{"compound": "the gas-phase dissociative electron attachment e⁻ + SiF2(NEtMe) → SiF(NEtMe) + F⁻", "method": "ωB97M-V//ωB97X-D3(BJ)", "remark": "not checked against measurements", "thermochemical threshold energy at 0 K [eV]": 0.98}
{"compound": "the reaction Hf(NH2)Cl2* → HfCl2* + NH2* on Hf/N-terminated HfN(100)", "method": "r2SCAN+rVV10//rev-vdW-DF2", "remark": "the same calculation in rev-vdW-DF2 missed its lab check", "activation barrier from the adsorbed reactant [eV]": 1.03}
{"compound": "gaseous SrH2", "system": "name: strontium dihydride", "method": "r2SCAN-D4//ωB97X-D3(BJ)", "remark": "not checked against measurements", "vertical ionization energy [eV]": 7.23, "adiabatic ionization energy (the cation is rearranged) [eV]": 5.39, "vertical electron affinity [eV]": 0.67, "adiabatic electron affinity [eV]": 0.77, "anion vertical detachment energy [eV]": 0.83}
{"compound": "two H at a single O vacancy site in amorphous In Ga Zn oxide with In, Ga and Zn in the atomic ratio 2:1:3", "system": "averaged over sites, Fermi level at EC, chemical potentials from ½O2 and ½H2", "method": "DD-PBE0", "remark": "a learned potential made the glass; not checked against measurements", "formation energy (charge +2) [eV]": 2.96, "formation energy (charge 0) [eV]": 3.74}
{"compound": "amorphous oxide of Ga and Zn in the atomic ratio 1:1", "system": "O atom (bonded to 1 Ga and 3 Zn; 2.87 Å from the defect) at an O vacancy holding one H (charge -1; as H on metal; the missing O was bonded to 2 Ga and 1 Zn; nearest metals Ga at 1.9 Å, Zn at 1.9 Å, Ga at 2.4 Å, Zn at 3.2 Å and Ga at 3.3 Å)", "method": "r²SCAN", "remark": "such values missed their lab check; a learned potential made the glass; metals trap two of the electrons, and in HSE06 such forms are almost never as stable as charge +1", "quadrupole coupling C_Q of ¹⁷O [MHz]": 3.24, "field-gradient asymmetry η": 0.83}
{"compound": "aqueous [Y(SO4)(H2O)7]⁺", "system": "square antiprismatic, singlet, ligand bound by 1 sulfuryl O; ligand, in any protonation state: sulfate", "method": "B3LYP-D4/C-PCM with no outer waters", "O-H bond length of the most positive H [Å]": 0.971, "zero-point energy [kJ/mol]": 490.2, "coordination number of Y": 8}
{"compound": "vacuum-separated Hf0.5Zr0.5O2 (110) slab containing 8 cation planes and constructed from the non-centrosymmetric orthorhombic structure (space group Pca2_1)", "system": "+1.5% in-plane biaxial strain, no adsorbates, polar axis along [001], Hf and Zr on alternating planes", "method": "r2SCAN+rVV10", "remark": "not checked against measurements", "mean cation Bader charge in cation layer 1 (counted from the surface, mean of both faces) [e]": 2.59, "mean cation Bader charge in cation layer 2 (counted from the surface, mean of both faces) [e]": 2.66, "mean cation Bader charge in cation layer 3 (counted from the surface, mean of both faces) [e]": 2.67, "mean cation Bader charge in cation layer 4 (counted from the surface, mean of both faces) [e]": 2.67}
{"compound": "bixbyite indium(III) oxide", "system": "Cu_In, charge 0, spin 1, on the In site with 6 O at a mean 2.18 Å, about S6 symmetry, nucleus: In with 6 O at 2.18 to 2.19 Å, 5.07 Å from the atom with the most spin, mean of 6 alike", "method": "r2SCAN on HSE06 geometries", "remark": "the isotropic part lacks core polarization", "isotropic ¹¹⁵In hyperfine coupling a [MHz]": -3.46, "axial ¹¹⁵In hyperfine coupling b (A∥ = a + 2b) [MHz]": 0.10}
{"compound": "a-SiO2 with a low mass density", "system": "one N2 molecule, passing through a ring of 8 Si and 8 O at one periodic cell's bottleneck, centred 2.37 Å from the nearest atom of the undisturbed structure, closest contact 2.64 Å between N of the gas and O of the glass", "method": "rev-vdW-DF2 on r2SCAN+rVV10 geometries", "remark": "not checked against measurements; the glass is a bond-switching model", "barrier to permeation (highest point of the easiest path through the glass, relative to the free gas) [eV]": 0.59, "barrier to diffusion (highest point of the easiest path through the glass, relative to the lowest site) [eV]": 0.79}
{"compound": "CH3 adsorbed on a (111) rhodium surface already carrying 1.9 acetylacetonate groups per square nanometer", "system": "1.57 nm² cell, acac: acetylacetonate", "method": "optB88-vdW//rev-vdW-DF2", "remark": "the same calculation in rev-vdW-DF2 missed its lab check on clean surfaces; the clean surface's cell may differ in width", "change in adsorption energy from the clean surface (positive if weaker) [eV]": -0.11}
{"compound": "gaseous Ru(CO)(PMe3)", "system": "name: carbonyl(trimethylphosphine)ruthenium", "method": "B2GP-PLYP-D3(BJ)//ωB97X-D3(BJ)", "remark": "not checked against measurements", "anion vertical detachment energy [eV]": 1.34}
{"compound": "the aqueous cleavage of the Sb-O bond of Sb(OH)2-OSb(OH)2 (a cluster model of the native oxide of a III-V compound of Sb) by HF2⁻", "system": "3 further explicit waters, etchant at 1 mol/L, an alternative to the lowest path found, associative path", "method": "LC-ωPBE-D3(BJ)/SMD//B3LYP-D4", "remark": "this method missed its lab check; rough, as a constrained structure stands in for a saddle", "Gibbs energy barrier at 25 °C (largest rise from the reactants or any minimum reached first) [kJ/mol]": 32.5}
{"compound": "a free-standing (001) film of 6 cation layers cut from antipolar orthorhombic (Pbca) HfO2", "system": "indexed on a 10.0 × 5.2 × 5.0 Å cell, at -3% biaxial strain, bare", "method": "r2SCAN+rVV10", "remark": "not checked against measurements; the k-mesh can miss a band edge", "electron affinity (from the bulk band edge, mean of both faces) [eV]": 2.47}
{"compound": "H interstitial at Si3N4/polar Al0.25Ga0.75N interfaces", "system": "1.2 Å into the Al0.25Ga0.75N from interface 1, the metal face, (0001), of Al0.25Ga0.75N against Si3N4, bonded to 1 N at charge +1, bonded to 2 Al + 1 Ga at charge -1, Fermi level at the VBM of Al0.25Ga0.75N, against H2 molecules", "method": "r²SCAN", "remark": "one site in one model; not checked against measurements", "formation energy (charge +1) [eV]": -0.42}
{"compound": "non-crystalline InGaZnO4 formed by cooling at 3 kelvin per picosecond", "system": "Ga atom (bonded to 4 O; 3.73 Å from the defect) at interstitial H (charge -1; as a hydroxyl; nearest metals Ga at 2.4 Å, Ga at 2.5 Å, Zn at 2.5 Å, Ga at 2.8 Å and In at 2.8 Å)", "method": "r²SCAN", "remark": "such values missed their lab check; a learned potential made the glass; the structure isn't a minimum in HSE06; metals trap two of the electrons, and in HSE06 such forms are almost never as stable as charge +1; includes a lasting rearrangement of the glass", "quadrupole coupling C_Q of ⁷¹Ga [MHz]": 10.6, "field-gradient asymmetry η": 0.46}
{"compound": "zinc-blende GeSi", "space_group": "F-43m", "system": "Br on Ge's site, ordered model, charge +1, no free-carrier scattering, 1e20 defects/cm³", "method": "PBEsol (partly with r2SCAN force constants) + T-matrix and Boltzmann transport", "remark": "the same calculation in r2SCAN missed its lab check on dopants that give free carriers; rough, as its electronic state depends on the k-points; the real, disordered material conducts heat much less well", "reduction of the lattice thermal conductivity at 300 K [%]": 69, "added thermal resistivity at 300 K [m K/kW]": 21}